crystal  system  method  remark  result
O vacancy with added Cl near the amorphous HfO<sub>2</sub>/amorphous InGaZnO<sub>4</sub> interface  z = 5.7 Å into amorphous HfO<sub>2</sub>, with z = 0 at interface 1  HISS  one site in one model; a metastable level in HSE06; the defect moves or rebonds away from this site; includes a wider rearrangement of the stack; the same calculation in HSE06 missed its lab check  defect level (+2/+1) above E<sub>V</sub> of a-InGaZnO<sub>4</sub> 1.75 eV
Zn on Si's site near the interface of amorphous SiO2 on amorphous InGaZnO4  5.3 Å into the amorphous SiO2 from interface 1, at a site bonded to 4 O  HISS  one site in one model; involves a charge at which the stack's own anions bond to each other; the same calculation in HSE06 missed its lab check  defect level (0/-2) above E<sub>V</sub> of a-InGaZnO<sub>4</sub> 3.08 eV
O vacancy whose neighbors include 2 N in place of 2 O, near the interface of a-Al<sub>2</sub>O<sub>3</sub> on a-InGaZnO<sub>4</sub>  z = 0.2 Å into amorphous InGaZnO<sub>4</sub>, with z = 0 at interface 1  hybrid DFT (HSE06)  one site in one model; involves a charge at which two N have bonded as N2 or its anion; the defect moves or rebonds away from this site; includes a wider rearrangement of the stack; an unsure charge correction; its depth differs with its charge; this method missed its lab check  defect level (+6/+5) above E<sub>V</sub> of a-InGaZnO<sub>4</sub> 1.70 eV; defect level (+5/+4) above E<sub>V</sub> of a-InGaZnO<sub>4</sub> 1.87 eV; defect level (+4/+3) above E<sub>V</sub> of a-InGaZnO<sub>4</sub> 2.24 eV